Simulation summary

- GeSi8C (Cm), neutral Ge-on-Si antisite (site 3 of 8), 60-atom cell, from the pure elements: hybrid DFT (HSE06) (remark: doubtful: it includes the strain energy of another functional's geometry) E_form 0.10 eV
- Ni₂Si₄TaTi (Pmm2): DFT-PBEsol bulk modulus B 169 GPa